Calculations on NbRuCu₄ (space group F4̄3m, #216) with r²SCAN yield a 11 component of the elastic stiffness tensor in Voigt notation of 349 GPa, a 12 component of the elastic stiffness tensor in Voigt notation of 143 GPa and a 44 component of the elastic stiffness tensor in Voigt notation of 67.4 GPa. Calculations on CaYRhGa (space group Amm2, #38) with r²SCAN yield a 44 component of the elastic stiffness tensor in Voigt notation of 33.2 GPa, a 55 component of the elastic stiffness tensor in Voigt notation of 27.1 GPa and a 66 component of the elastic stiffness tensor in Voigt notation of 28.7 GPa.